Simulation summary

| formula | space group | functional | theoretical lowest direct band-gap energy E_dir [eV] |
|---|---|---|---|
| LiNbO2 | P63/mmc | HSE06@PBE | 2.371 |